Within HSE06, molybdenum on the gallium site in CuAu-I ordered In0.5Ga0.5As (an ordered alloy, in its lowest form at each charge) (remark: not checked against measurements) is found to have a ΔE_form at ε_vol = -1.5% (hydrostatic), q = +1, EF at VBM of 26 meV, a ΔE_form at ε_vol = +1.5% (hydrostatic), q = +1, EF at VBM of -24 meV, a strain-induced shift in formation energy under -2% in-plane biaxial strain on (001), q = +1, EF = E_VBM of 120 meV, a strain-induced shift in formation energy under +2% in-plane biaxial strain on (001), q = +1, EF = E_VBM of -78 meV, a ΔE_form (-1% strain, uniaxial stress ∥ [100] of tetragonal cell, q = +1, EF at VBM) of 67 meV and a ΔE_form (+1% strain, uniaxial stress ∥ [100] of tetragonal cell, q = +1, EF at VBM) of 6 meV.